single Rh atom on freestanding 1T-ZrS2 monolayer with one S vacancy in the top S layer, adatom binding site reached from the lower side
functional: r2SCAN+rVV10
remark: the spin state depends on the k-mesh
site-projected moment of Rh (Hirshfeld scheme): 0.01 μB
spin moment of the whole cell (N↑ − N↓): 1 μB

otherwise clean Ge0.875Sn0.125(001)-2×1, strained to the lattice of Ge (−1.9%), reaction H* + H* → H2(g) (recombinative desorption) at neighbouring atoms of two dimers in one row (Ge-H and Ge-H), 2.56 nm² cell
functional: transition-state theory on RPBE//r2SCAN+rVV10
remark: r2SCAN+rVV10 missed its lab check on barriers; a state with two lone dangling bonds may have a lower, spin-polarized form; one random arrangement of the alloy
log10(k/s⁻¹) at 300 °C: 3.7
log10(k/s⁻¹) at 400 °C: 5.1
log10(k/s⁻¹) at 500 °C: 6.1

reaction Al(N(CH3)2)2(iPr-amd)* → Al(N(CH3)2)2* + iPr-amd* on Al/Co-terminated CoAl(110), iPr-amd: N,N'-diisopropylacetamidinate
functional: rev-vdW-DF2
remark: this method puts whole depositions too far uphill
energy change of the surface reaction, each species adsorbed on its own: -0.55 eV

2×1-reconstructed Si(001), otherwise Cl-terminated, reaction Si2H6(g) → Si2H5* + H* (dissociative adsorption) at the two atoms of one dimer (bare Si and bare Si), surface supercell of 2.36 nm²
functional: r2SCAN+rVV10
d(Si-Si) of the new bond, product: 2.36 Å
H–Si distance for the bond formed in the reaction, in the product: 1.49 Å

bare RuAl (110) substrate, surface Al atom (bonded to 6 Ru and 3 Al, and to F and C of the adsorbate; 0.1 Å above the adsorbate-free surface's top heavy atom) beside reacted CF (split into C (on Al and Ru) and F (on Al and Ru)), adsorbate coverage of 1.00 per nm²
functional: PBEsol ΔSCF on r2SCAN+rVV10 geometries
remark: its lab check passed, but had no case like this; other products may be lower
EB(Al 2p3/2) − EB(substrate Al 2p3/2): 1.10 eV

amorphous ternary oxide containing indium and zinc in a mole ratio of 1 to 3, O atom (of a hydroxyl; neighbours Zn at 2.05 Å (which has 4 O), Zn at 2.09 Å (4 O), Zn at 2.13 Å (5 O); H at 0.968 Å; 0.97 Å from the defect) at interstitial H (charge +1; as a hydroxyl; nearest metals Zn at 2.3 Å, Zn at 2.4 Å, Zn at 2.5 Å, Zn at 2.6 Å and Zn at 2.7 Å), convolved with a 1 eV broadening function, energies calibrated on the observed peak of ZnO
functional: r2SCAN with a full core hole
remark: such values missed their lab check; a learned potential made the glass
photon energy at which the O K-edge absorption cross section first reaches 0.25 Mb: 533.10 eV
absorption-weighted mean photon energy ⟨E⟩ at the O K edge from 528 to 548 eV: 539.42 eV
energy position of peak 1 of 3 in the O K-edge X-ray absorption near-edge structure: 535.1 eV
O K-edge absorption peak energy (2nd of 3 peaks): 538.9 eV
photon energy at the 3rd of 3 O K-edge absorption maxima: 544.0 eV

α-cristobalite SiO2(101) surface with 4.9 single silanol groups per nm², Hf atom (in C7H12HfNS; bonded to N, 5 C and S, and to O of the surface) of the adsorbed product of the step O-Hf(C5H5)(NMe2)2* + H2S → O-Hf(C5H5)(NMe2)(SH)* + HNMe2 (earlier: HfCp(NMe2)3 binds at O-H and loses NMe2 as HNMe2), adsorbate coverage of 0.61 per nm²
functional: r2SCAN+rVV10
remark: the product may have lower forms
Hf–N bond length: 2.02 Å
d_min(Hf–C): 2.46 Å
largest bond length d(Hf–C): 2.55 Å
Hf–S bond length: 2.47 Å
interatomic distance of the Hf-O bond (adsorbate to substrate): 1.95 Å
z − z(top heavy atom of the adsorbate-free surface): 1.6 Å

decomposition of surface-bound BH3 to surface-bound BH2 and hydrogen adatom on Mo(110)
functional: harmonic transition-state theory on rev-vdW-DF2
remark: this method missed its lab check on barriers
log10 of the forward rate coefficient in s⁻¹ at 200 °C: 10.1
log10 of the forward rate coefficient in s⁻¹ at 300 °C: 10.7
log10 of the forward rate coefficient in s⁻¹ at 400 °C: 11.2
300 °C reverse rate constant per site at unit coverages, log10(k/s⁻¹): 7.9
log10 of the reaction probability per gas-surface collision at 300 °C: 0.0